Simulation summary

| formula | case | theory | remark | result |
|---|---|---|---|---|
| wurtzite AlN with Ca on 16.7% of the cation sites and Zr on 16.7% of the cation sites | (0001) film at +3% biaxial strain, one quasi-random Al32Ca8Zr8N48 cell, uniform polarization reversal through the layered hexagonal structure | r2SCAN+rVV10 | - | transition-state cell volume normalized per cation site 22.72 Å3; ratio of lattice constants c/a at the transition state 1.329; computed band gap E_g (at the transition state) 0.94 eV |
| polar orthorhombic (Pca21) HfO2 with Y on 6.25% of the cation sites and compensating vacancies on 1.56% of the O sites | clamped to the polar phase's (001) plane at +2% biaxial strain, in its own lowest orientation, one quasi-random Hf30Y2O63 cell | r2SCAN+rVV10 | - | volume per cation 34.18 Å3; mean in-plane stress (tensile positive) 5.8 GPa |
| polar orthorhombic (Pca21) ZrO2 with Nd on 6.25% of the cation sites and compensating vacancies on 1.56% of the O sites | (111) film at 0% biaxial strain, one quasi-random Zr30Nd2O63 cell, uniform polarization reversal with the polar and spacer layers swapping roles | r2SCAN+rVV10 | 4f levels left out | transition-state cell volume normalized per cation site 34.42 Å3; computed band gap E_g (at the transition state) 3.95 eV |
| wurtzite ZnO with Co on 16.7% of the cation sites | stress-free, one quasi-random Zn40Co8O48 cell, lowest unconstrained path found for polarization reversal in 48 formula units | r2SCAN+rVV10 | - | transition-state cell volume normalized per cation site 23.89 Å3; ratio of lattice constants c/a at the transition state 1.603 |
| polar o-Hf₀.₅Zr₀.₅O₂ with 12.5% of the cations replaced by Gd and 3.12% of the O sites left vacant as compensation | Hf₁₄Zr₁₄Gd₄O₆₂ SQS (one configuration), (001) film strained biaxially by +2%, collective polarization reversal, anions crossing the cation planes, Pbcm-mediated | r2SCAN+rVV10 | 4f levels left out | transition-state cell volume normalized per cation site 34.63 Å3; computed band gap E_g (at the transition state) 3.60 eV |
| zinc blende Al0.75Sc0.25N with C on 4.17% of the anion sites and O on 4.17% of the anion sites | fully relaxed, single Al₃₆Sc₁₂C₂N₄₄O₂ SQS | r2SCAN+rVV10 | - | volume per cation 22.73 Å3 |
| antipolar orthorhombic (Pbca) ZrO2 with Gd on 12.5% of the cation sites and compensating vacancies on 3.12% of the O sites | clamped to the polar phase's (111) plane at +2% biaxial strain, in its own lowest orientation, one quasi-random Zr28Gd4O62 cell | r2SCAN+rVV10 | - | volume per cation 35.37 Å3; mean in-plane stress (tensile positive) 5.6 GPa |
| polar orthorhombic (Pca21) ZrO2 with Al on 6.25% of the cation sites and compensating vacancies on 1.56% of the O sites, with the dopants filling adjacent cation planes in turn, normal to the polar phase's c axis | stress-free, Zr30Al2O63 cell, lowest unconstrained path found for polarization reversal in 32 formula units | r2SCAN+rVV10 | - | transition-state cell volume normalized per cation site 33.78 Å3; computed band gap E_g (at the transition state) 4.39 eV |
| orthorhombic (oIII, Pca2_1) ZrO₂ with 3.12% of its oxygen sites left vacant without charge compensation | (111) film, +2% biaxial, Zr₃₂O₆₂ cell, uniform switching via Pbcm (O across cation planes) | r2SCAN+rVV10 | - | transition-state cell volume normalized per cation site 33.82 Å3; computed band gap E_g (at the transition state) 1.90 eV |
| antipolar orthorhombic (Pbca) HfO2 with Y on 12.5% of the cation sites and compensating vacancies on 3.12% of the O sites, with the dopants filling adjacent cation planes in turn, normal to the polar phase's c axis | stress-free, Hf28Y4O62 cell | r2SCAN+rVV10 | - | volume per cation 33.56 Å3 |
| wurtzite ZnO with Be on 25% of the cation sites | (0001) film at 0% biaxial strain, one quasi-random Zn36Be12O48 cell, uniform polarization reversal through the layered hexagonal structure | r2SCAN+rVV10 | - | transition-state cell volume normalized per cation site 20.59 Å3; ratio of lattice constants c/a at the transition state 1.614; computed band gap E_g (at the transition state) 2.13 eV |